Simulation summary

Formula  Space group  Case  Functional  Remark  Surface energy [J/m2]
Zr2PdAl(110) slab  P4/mmm  d_slab = 10.6 Å  DFT-r2SCAN  -  1.62
BaCuSn(010) slab  C2/m  d_slab = 8.7 Å  optB86b-vdW  doubtful: it includes the strain energy of another functional's geometry  0.91
YAu2Al2(100) slab  I4/mmm  d_slab = 8.2 Å  DFT-PBEsol  -  1.43
Ru2ZnAl3(101) slab  P4/mmm  d_slab = 8.7 Å  PET-MAD-S 1.6 (machine-learned potential)  -  2.47
ZrCoNiZn(110) slab  F-43m  d_slab = 6.3 Å  DFT-r2SCAN  -  1.87
CrWCN(11-20) slab  P3m1  d_slab = 5.6 Å  DFT-HSE06  doubtful: it includes the strain energy of another functional's geometry  3.15
MgZrZn2(110) slab  Fm-3m  d_slab = 11.5 Å  DFT-HSE06  doubtful: it includes the strain energy of another functional's geometry  1.22
Ti5NbRu6(001) slab  Immm  d_slab = 13.0 Å  DFT-HSE06  doubtful: it includes the strain energy of another functional's geometry  2.83
VPd5(100) slab  Cmmm  d_slab = 3.8 Å  DFT (LDA)  doubtful: it includes the strain energy of another functional's geometry  2.26
Ruddlesden-Popper barium orthostannate(100) slab  I4/mmm  d_slab = 10.4 Å  rigid-ion Morse (force field)  -  1.15
HT-TiPtGe  Pnma  (010) surface, 7.7 Å film  DFT-PBEsol  -  2.18
BaPdInSn2(100) slab  I4mm  d_slab = 4.8 Å  MACE-MPA-0 (machine-learned potential)  -  0.53